Calculated properties

formula; space group; system; method; ⁷³Ge NQCC (eQV_zz/h) [MHz]; site spin magnetisation (Voronoi-cell integration) [electrons]
α-quartz GeO2; P3_121; germanium–oxygen divacancy (V_Ge–V_O), charge +1, spin 1/2, about C1 symmetry, nucleus: Ge with 4 O at 1.70 to 1.92 Å, part of the defect, 4.25 Å from the atom with the most spin; r²SCAN on HSE06 geometries; -63.5; 0.000